Task: estimate the DFT (r2SCAN) result for monoclinic Ir$_3$YP$_2$ [C2/m].
Answer: yttrium 4d density of states at the Fermi energy per eV per yttrium atom 0.18, iridium 5d density of states at the Fermi energy per eV per iridium atom 0.22 and phosphorus 3p density of states at the Fermi energy per eV per phosphorus atom 0.10